crystal	symmetry	system	theory	volume [Å³/atom]
HfxCr1−xSe2 (x = 0.619)	P-3m1, no. 164	disordered solid solution	r2SCAN+rVV10	23.3
gadolinium tin oxide GdSnO	P4/nmm, no. 129	-	r²SCAN	20.9